In2AlSbAs2 [I-4m2] | DFT (LDA) | arithmetic mean of the Voigt and Reuss shear moduli: 28.00 GPa | E$_{Hill}$: 72.14 GPa | elastic stiffness coefficient c$_{11}$: 102.0 GPa | elastic stiffness coefficient c$_{12}$: 28.38 GPa | elastic stiffness coefficient c$_{13}$: 43.54 GPa | elastic stiffness coefficient c$_{33}$: 76.82 GPa
W3MoSe4Te4 [Pm], +1.2% uniaxial strain along [100] | rev-vdW-DF2 | unit cell dimension a: 5.972 Å | lattice constant b: 3.412 Å | c: 13.76 Å | ρ$_{calc}$: 8.729 g/cm³ | avg. NN distance r$_{NN}$: 2.611 Å | minimum distance from Se to its nearest neighbors: 2.549 Å
Ca1 H2 N1 Y1 [P$\bar{6}$m2] | PBE+D3(BJ) | ΔE$_{f}$: -0.4 eV atom⁻¹
Au1 Li2 [I4/mcm] | PET-MAD-S 1.6 (machine-learned potential) (remark: without LO-TO splitting) | maximum zone-center phonon frequency (no LO-TO splitting): 358 cm⁻¹